DFT results

Compound & Space group & Case & Functional & Calculated Eg [eV] \\
\hline
rhombohedral Pt2NiCu5 & R3m, no. 160 & (11-20)-oriented surface, 3.9 Å thick film & r2SCAN meta-GGA & 0.00 \\
tetragonal EuRhSi3 & I4mm, no. 107 & (1 0 0)-oriented surface, 4.2 Å thick film & DFT (PBEsol) & 0.00 \\
monoclinic SrGeN2 & P2_1/c, no. 14 & (0 0 1)-oriented surface, 10.5 Å thick film & HSE12s+SOC & 2.51 \\
AgCuO2 & P21/c & (010) surface, 4.9 Å film & DFT-LDA & 0.00 \\
orthorhombic Pd5Ni4 & Immm, no. 71 & (0 0 1)-oriented surface, 10.8 Å thick film & r2SCAN meta-GGA & 0.00 \\
hexagonal NiZn2Al6 & P-62m, no. 189 & - & HSE06 hybrid DFT & 0.00 \\
ScNi2P2 & I4/mmm & (100) surface, 3.7 Å film & mTASK & 0.00 \\
Ta3NbP4 & Imm2 & - & HSE06 hybrid DFT & 0.00 \\
monoclinic TiTaAl2C4 & C2/m, no. 12 & (0 1 0)-oriented surface, 7.7 Å thick film & DFT-LDA & 0.00 \\
Sc4Rh2Ga & R-3m & (0001) surface, 7.3 Å film & HISS & 0.00 \\
orthorhombic V2HfMoO8 & Cmm2, no. 35 & - & r2SCAN meta-GGA & 0.00 \\
Ba2GeO2S2 & P21/m & (010) surface, 15.3 Å film & N12 & 3.29 \\
monoclinic Li7Mg5Ni4Ag2 & Cm, no. 8 & - & HSE06 hybrid DFT & 0.00 \\
hexagonal ScInS2 & P6_3/mmc, no. 194 & (11-20)-oriented surface, 5.5 Å thick film & HSEsol & 1.86 \\
rhombohedral Ca4Ag2ZnGa & R-3m, no. 166 & (11-20)-oriented surface, 5.1 Å thick film & r2SCAN meta-GGA & 0.00 \\
tetragonal BaY2Ag3 & P4/mmm, no. 123 & (1 1 0)-oriented surface, 5.2 Å thick film & r2SCAN+rVV10 & 0.00 \\
orthorhombic InAl2NP2 & Imm2, no. 44 & (1 0 0)-oriented surface, 3.8 Å thick film & HSE06 hybrid DFT & 3.26 \\
In2AlGaS3Se & - & nanosheet & PBEsol+D3 & 1.99 \\
orthorhombic Mg4Mo3WN8 & Imm2, no. 44 & - & evGW0@PBEsol & 1.33 \\
orthorhombic CdZn4S3Te2 & Imm2, no. 44 & - & HISS+SOC & 1.89 \\
monoclinic CuBiO3 & P2_1/c, no. 14 & (0 0 1)-oriented surface, 4.2 Å thick film & r2SCAN meta-GGA & 0.56 \\
tetragonal ScAl3As4S16 & I-4, no. 82 & - & evGW0@r2SCAN & 3.46 \\
monoclinic ZnGa4Al5 & P2/m, no. 10 & (1 1 0)-oriented surface, 6.1 Å thick film & HSE06 hybrid DFT & 0.00 \\
tetragonal NbNi2Zn3 & P4/mmm, no. 123 & (1 1 0)-oriented surface, 8.1 Å thick film & HSE06 hybrid DFT & 0.00 \\
trigonal barium cuprate (BaCuO2) & P3_121, no. 152 & (10-10)-oriented surface, 6.5 Å thick film & HSE06 hybrid DFT & 1.43 \\
rhombohedral BaRhCu2 & R3m, no. 160 & (11-20)-oriented surface, 6.4 Å thick film & HSE06 hybrid DFT & 0.00 \\
orthorhombic Pd3Sb2 & Ibam, no. 72 & (0 1 0)-oriented surface, 16.3 Å thick film & HSE06 hybrid DFT & 0.00 \\
Cd4S3Te & Cm & - & HSE06@PBE & 1.15 \\
Mn6Co5Ga & Cmmm & (010) surface, 12.0 Å film & HSE06 hybrid DFT & 0.00 \\
tetragonal Fe2PtPdNi2 & P4/mmm, no. 123 & (1 1 0)-oriented surface, 7.4 Å thick film & HSE06 hybrid DFT & 0.00 \\
tetragonal Ta3Cr & P4/mmm, no. 123 & (1 1 0)-oriented surface, 6.7 Å thick film & HISS+SOC & 0.00 \\
monoclinic Zr2Ti2MoC4 & Cm, no. 8 & - & TASK & 0.00 \\